[the study of adsorption in HSE06 (starting from r2SCAN's structures)] orthorhombic LiAg3Au3 intermetallic [Cmmm, #65], (010)-oriented surface: HSE06 adsorption energy of HCOO = -0.71 eV